Relaxed structures from a DFT study of a neutral N atom on C's site in clean diamond(001)-2×1

They can include metastable forms and reference structures, such as a clean host or a free molecule. Learned potentials proposed many of the starting structures, and made any amorphous part.

A slab (C223H16N, net moment 0.3 μB), relaxed in r2SCAN+rVV10 with the first 48 atoms held:
240
Lattice="10.0618 0 0 0 10.0618 0 0 0 25" pbc="T T F"
H 1.184 0 6
H 3.847 0 6
H 6.215 0 6
H 8.878 0 6
H 1.184 2.515 6
H 3.847 2.515 6
H 6.215 2.515 6
H 8.878 2.515 6
H 1.184 5.031 6
H 3.847 5.031 6
H 6.215 5.031 6
H 8.878 5.031 6
H 1.184 7.546 6
H 3.847 7.546 6
H 6.215 7.546 6
H 8.878 7.546 6
C 0.8 0 7.01
C 4.231 0 7.01
C 5.831 0 7.01
C 9.262 0 7.01
C 0.8 2.515 7.01
C 4.231 2.515 7.01
C 5.831 2.515 7.01
C 9.262 2.515 7.01
C 0.8 5.031 7.01
C 4.231 5.031 7.01
C 5.831 5.031 7.01
C 9.262 5.031 7.01
C 0.8 7.546 7.01
C 4.231 7.546 7.01
C 5.831 7.546 7.01
C 9.262 7.546 7.01
C 1.258 1.258 7.785
C 3.773 1.258 7.785
C 6.289 1.258 7.785
C 8.804 1.258 7.785
C 1.258 3.773 7.785
C 3.773 3.773 7.785
C 6.289 3.773 7.785
C 8.804 3.773 7.785
C 1.258 6.289 7.785
C 3.773 6.289 7.785
C 6.289 6.289 7.785
C 8.804 6.289 7.785
C 1.258 8.804 7.785
C 3.773 8.804 7.785
C 6.289 8.804 7.785
C 8.804 8.804 7.785
C 2.517 1.256 8.624
C 7.546 1.257 8.624
C 2.515 3.773 8.622
C 7.547 3.773 8.623
C 2.517 6.291 8.624
C 7.546 6.289 8.624
C 2.515 8.804 8.623
C 7.547 8.804 8.623
C 0 1.257 8.782
C 5.027 1.256 8.782
C 0 3.773 8.781
C 5.03 3.773 8.78
C 0 6.289 8.782
C 5.027 6.291 8.782
C 0 8.804 8.782
C 5.031 8.804 8.781
C 2.515 -0.001 9.547
C 7.547 0 9.547
C 2.511 2.52 9.548
C 7.547 2.515 9.546
C 2.511 5.026 9.548
C 7.547 5.031 9.546
C 2.515 7.547 9.547
C 7.547 7.547 9.547
C 0 0 9.633
C 5.031 -0.001 9.634
C 5.034 2.521 9.635
C 10.061 2.515 9.632
C 5.034 5.026 9.635
C 10.061 5.031 9.632
C 0 7.547 9.633
C 5.031 7.547 9.634
C 1.268 -0.001 10.481
C 3.762 0 10.478
C 6.3 -0.001 10.481
C 8.793 0 10.481
C 1.267 2.513 10.482
C 3.763 2.503 10.472
C 6.302 2.513 10.482
C 8.793 2.515 10.481
C 1.267 5.033 10.482
C 3.763 5.043 10.472
C 6.302 5.033 10.482
C 8.793 5.032 10.481
C 1.268 7.547 10.481
C 3.762 7.546 10.478
C 6.3 7.547 10.481
C 8.793 7.547 10.481
C 1.269 1.256 11.371
C 3.761 1.259 11.377
C 6.303 1.256 11.371
C 8.792 1.257 11.37
C 1.272 3.773 11.364
N 3.759 3.773 11.368
C 6.3 3.773 11.364
C 8.792 3.773 11.368
C 1.269 6.29 11.371
C 3.761 6.287 11.377
C 6.303 6.29 11.371
C 8.792 6.289 11.37
C 1.27 8.804 11.371
C 3.761 8.804 11.373
C 6.301 8.804 11.371
C 8.792 8.804 11.371
C -0.001 1.257 12.261
C 2.513 1.256 12.26
C 5.033 1.256 12.26
C 7.548 1.257 12.261
C 0 3.773 12.264
C 2.503 3.773 12.269
C 5.048 3.773 12.273
C 7.547 3.773 12.264
C -0.001 6.289 12.261
C 2.513 6.29 12.26
C 5.033 6.29 12.26
C 7.548 6.289 12.261
C 0 8.804 12.26
C 2.515 8.804 12.26
C 5.032 8.804 12.26
C 7.547 8.804 12.261
C 7.547 0 13.144
C 2.521 2.512 13.142
C 7.547 2.515 13.143
C 2.521 5.034 13.142
C 7.547 5.031 13.143
C 2.516 7.548 13.145
C 7.547 7.547 13.144
C 2.516 10.061 13.145
C 0 0 13.157
C 0 2.515 13.156
C 5.026 2.512 13.156
C 0 5.031 13.156
C 5.026 5.035 13.156
C 0 7.547 13.157
C 5.031 7.548 13.158
C 5.031 10.061 13.158
C 1.279 0 14.04
C 3.753 0 14.041
C 6.31 0 14.04
C 8.784 0 14.04
C 1.277 2.518 14.039
C 3.753 2.516 14.043
C 6.312 2.518 14.04
C 8.784 2.516 14.041
C 1.277 5.028 14.039
C 3.753 5.03 14.043
C 6.312 5.028 14.04
C 8.784 5.031 14.041
C 1.279 7.546 14.04
C 3.753 7.547 14.041
C 6.31 7.546 14.04
C 8.784 7.546 14.04
C 1.281 1.258 14.928
C 3.753 1.256 14.931
C 6.308 1.258 14.929
C 8.783 1.258 14.929
C 1.28 3.773 14.93
C 3.753 3.773 14.932
C 6.309 3.773 14.931
C 8.783 3.773 14.93
C 1.281 6.289 14.928
C 3.753 6.29 14.931
C 6.308 6.289 14.929
C 8.783 6.289 14.929
C 1.28 8.804 14.93
C 3.753 8.804 14.931
C 6.309 8.804 14.93
C 8.783 8.804 14.929
C 0.001 1.259 15.745
C 5.031 1.258 15.747
C 0 3.773 15.746
C 5.032 3.773 15.748
C 0.001 6.288 15.745
C 5.031 6.288 15.747
C 0.001 8.804 15.745
C 5.031 8.804 15.747
C 2.517 1.258 15.901
C 7.546 1.259 15.9
C 2.516 3.773 15.902
C 7.547 3.773 15.901
C 2.517 6.288 15.901
C 7.546 6.288 15.9
C 2.516 8.804 15.901
C 7.546 8.804 15.9
C 0.001 0 16.584
C 5.031 0 16.587
C 0.001 2.515 16.585
C 5.031 2.515 16.588
C 0.001 5.031 16.585
C 5.031 5.031 16.588
C 0.001 7.546 16.584
C 5.031 7.547 16.587
C 2.519 0 16.843
C 7.543 0 16.842
C 2.519 2.515 16.844
C 7.544 2.516 16.843
C 2.519 5.031 16.844
C 7.544 5.031 16.843
C 2.519 7.546 16.843
C 7.543 7.546 16.842
C 1.168 0.001 17.64
C 3.87 0 17.641
C 6.193 0 17.641
C 8.895 0 17.639
C 1.168 2.515 17.641
C 3.87 2.515 17.642
C 6.193 2.516 17.641
C 8.895 2.516 17.64
C 1.168 5.032 17.641
C 3.87 5.031 17.642
C 6.193 5.031 17.641
C 8.895 5.03 17.64
C 1.168 7.546 17.64
C 3.87 7.546 17.641
C 6.193 7.546 17.64
C 8.895 7.547 17.639
C 0.698 1.258 18.327
C 4.336 1.258 18.332
C 5.727 1.258 18.331
C 9.366 1.258 18.324
C 0.697 3.773 18.324
C 4.336 3.773 18.332
C 5.727 3.773 18.333
C 9.365 3.773 18.327
C 0.698 6.289 18.327
C 4.336 6.289 18.332
C 5.727 6.289 18.331
C 9.366 6.289 18.324
C 0.697 8.804 18.323
C 4.336 8.804 18.331
C 5.727 8.804 18.331
C 9.365 8.804 18.325
